DFT results

crystal	space group	theory	K0 [GPa]	measured
Zr4Mn6InGa	P-3m1	r2SCAN	85	-
BiRuTcO6	P312	r2SCAN	145	-
CaVO2	R-3m	r2SCAN+U	148	-
FeCo3BeB	C2	r2SCAN	224	-
TiCr2	Fd-3m	r2SCAN	213	TiCr2 (C14, P63/mmc): bulk modulus = 159 GPa
BaIn2Ge2As2	R-3m	r2SCAN+rVV10	55	-
Y2ScBi2Te	P63/mmc	r2SCAN	61	-
Lu6Co19Ru4	F-43m	r2SCAN	156	-
Sr2SeI2	R-3m	r2SCAN+rVV10	19	-
SrCrO2	Cmcm	r2SCAN	100	-
Y2MgCo5Ni4	R3m	PBEsol	149	-
Mo2CrB6	R-3m	r2SCAN	278	-